Computed values

SrY2F8 (P4/mmm), neutral Y interstitial, 33-atom cell by DFT-PBEsol → calculated max. energy gap near E$_{F}$ 6.076 eV, calculated E$_{gap}$ (HOMO-LUMO) 0.000 eV
Sr$_{3}$Ca$_{3}$As$_{4}$P$_{2}$ (P$\bar{6}$2m), Si$_{P}$, substitution level 1/6 by DSH (remark: doubtful) → calculated max. energy gap near E$_{F}$ 0.369 eV, calculated E$_{gap}$ (HOMO-LUMO) 0.369 eV, total spin moment per cell 1 μB